First-principles data

* Ce2NiGa10 [I4/mmm, No. 139], neutral nickel-on-gallium antisite (Ni_{Ga}) (site 1 of 4), 26-atom simulation cell, with respect to the elemental phases: GGA-PBEsol ΔE_f -0.73 eV
* Ag2Au2GeSb3 [P4/mmm, No. 123]: vdW-DF-C09 (remark: doubtful: it includes the strain energy of another functional's geometry) mixing energy relative to Au4GeSb3 and Ag4GeSb3 in the Pm-3m structure 1.402 meV per atom
* Hf4RhCu [P4/mmm], neutral Hf vacancy (next to 4 Cu and 9 Hf), 24-atom cell, from the pure elements: GGA-PBEsol ΔE_f 3.35 eV
* Ti5CuAl4 (101) [P4/mmm, No. 123], film thickness 11.1 Å: LDA (remark: doubtful: it includes the strain energy of another functional's geometry) surface energy γ 2.46 J/m²
* RbGeF2Cl [P21/m], (010) surface, 12.0 Å film: optB88-vdW electron affinity χ 2.34 eV
* Mg5Rh4Ga2 [P-1], (001) surface, 22.4 Å film: optB86b-vdW electron work function 4.51 eV
* Hf2Cu3Ga [Fmmm, No. 69], neutral gallium-on-hafnium antisite (Ga_{Hf}) (next to 10 Cu, 2 Ga and 2 Hf), 36-atom simulation cell, with respect to the elemental phases: LDA (remark: doubtful: it includes the strain energy of another functional's geometry) ΔE_f 1.14 eV
* CaZnGe [P-6m2, No. 187], neutral vacancy on the calcium sublattice (V_{Ca}) (site 1 of 2), 36-atom simulation cell, with respect to the elemental phases: LDA (remark: doubtful: it includes the strain energy of another functional's geometry) ΔE_f 3.58 eV
* CaHe2ZrF6 [Fm-3m], (110) surface, 12.1 Å film: r²SCAN calculated bandgap energy 6.38 eV
* MgAu3Zn4 (010) [C2/m, No. 12], film thickness 5.5 Å: BEEF-vdW DOS within ~0.2 eV of E_F 0.374 states/eV per atom
* SrTiVO5 [C2/c, No. 15], strontium-site barium (Ba_{Sr}), 1 out of 4: r2SCAN+D3(BJ)-ATM net spin magnetic moment per cell 4 Bohr magnetons
* In4Ga2P5As [Pm, No. 6], neutral vacancy on the indium sublattice (V_{In}) (site 1 of 4), simulation box of 24 atoms: PBEsol+D3(BJ) (remark: doubtful: the moment doesn't fit the electron count, so bands are partly filled on this k-mesh) net spin magnetic moment per cell 0.802 Bohr magnetons, largest local spin magnetic moment μ_spin 0.201 Bohr magnetons
* Cu2ZnBr4 [P-42m, No. 111]: BLYP cell volume per atom 27.4 Å^3/atom
* HfNb2N (100) [P4/nmm, No. 129], film thickness 4.9 Å: HSE06 (remark: doubtful: it includes the strain energy of another functional's geometry) surface energy γ 2.43 J/m²
* Ta10Nb, (001) film, about 7 Å thick ({510} on the underlying cubic axes), with V for the outermost Ta: HSE06 electron work function 3.76 eV
* Ga6Al4AsN3P6 [C2]: PET-OMAD-S (machine-learned potential) bulk modulus 100 GPa
* HfMn4Al [F-43m, No. 216], manganese-site iron (Fe_{Mn}), 1 out of 16: PBEsol+DMFT max. long-lived d moment (PM state) 1.471 Bohr magnetons, largest unscreened (instantaneous) d-shell local moment 2.490 Bohr magnetons
* Ba2MgO3 (001) [C2/c, No. 15], film thickness 18.7 Å: GGA-PBEsol ionization energy 4.27 eV
* Y2AgGe2 [P4/mbm], neutral Ag-on-Y antisite, 30-atom cell, from the pure elements: GGA-PBEsol (remark: doubtful) ΔE_f 2.99 eV
* MgCu2SiS2Te2 [Fmm2, No. 42]: GGA-PBEsol Hill-averaged shear modulus G_H 23.52 GPa, modulus of elasticity (Hill average) 62.84 GPa, highest zone-center phonon frequency of the computed cell 432.2 cm^-1, ν (Hill average) 0.336, speed of sound (longitudinal, polycrystalline) 4.518 km/s, S-wave velocity of the polycrystalline material 2.246 km/s
* 1T-TiS2 [P-3m1, No. 164]: r2SCAN+rVV10 calculated E_LUMO − E_HOMO 0.133 eV
* Pd3Se (110) [I-4, No. 82], film thickness 14.3 Å: GGA-PBEsol surface energy γ 1.34 J/m²
* Sr2Ti2As2OF2 [I4/mmm], Mn substituting for Ti, 25% Mn: HSE06 net spin magnetic moment per cell 5.678 Bohr magnetons, largest local spin magnetic moment μ_spin 4.168 Bohr magnetons
* Ca2Pt3Zn [R-3m, No. 166], neutral vacancy on the zinc sublattice (V_{Zn}), simulation box of 24 atoms: SOGGA11 DOS within ~0.4 eV of E_F 0.429 states/eV per atom
* InSe3 [P1], sheet, 2 layers: optB88-vdW (remark: doubtful) electron affinity χ 4.21 eV
* W4MoGe5Si5 [Cm, No. 8], neutral tungsten-on-silicon antisite (W_{Si}) (site 4 of 5), 30-atom simulation cell, with respect to the elemental phases: rev-vdW-DF2 (remark: doubtful: it includes the strain energy of another functional's geometry) ΔE_f 3.10 eV
* SrNiSi3 [I4mm], (100) surface, 10.4 Å film: r²SCAN electron work function 3.69 eV
* ZrPtZnIn (110) [F-43m, No. 216], film thickness 6.9 Å: r2SCAN+SOC (remark: doubtful: it includes the strain energy of another functional's geometry) surface energy γ 1.12 J/m²
* In2Sn7 (10-10) [P-31m, No. 162], film thickness 9.8 Å: GGA-PBEsol surface energy γ 0.48 J/m²
* TaVMn [Imma, No. 74], neutral vanadium-on-tantalum antisite, simulation box of 36 atoms: r²SCAN (remark: doubtful) spin polarisation near the Fermi level 21.62 %, net spin magnetic moment per cell 9.47 Bohr magnetons, largest local spin magnetic moment μ_spin 1.782 Bohr magnetons
* SrSbO2Cl [Cmcm, No. 63]: r²SCAN formation energy per atom -2.36 eV atom⁻¹
* YSe2 [P-1, No. 2]: r2SCAN+D3(BJ)-ATM cell volume per atom 26.2 Å^3/atom